Simulation summary

With B2GP-PLYP-D3(BJ)//ωB97X-D3(BJ), we obtain for the gas-phase dissociative ionization e⁻ + tBuOH → (CH3)2COH⁺ + CH3 + 2 e⁻ (parent molecule: tert-butanol) (remark: this method's mean absolute error is over its lab check's limit) a reaction threshold energy from thermochemistry at 0 K of 9.62 eV.

Calculations on gaseous GeOI2 (name: diiodooxogermanium) with B2GP-PLYP-D3(BJ)//ωB97X-D3(BJ) (remark: not checked against measurements) yield an adiabatic ionisation energy of 9.62 eV and an adiabatic electron affinity (EA_a) of 2.61 eV.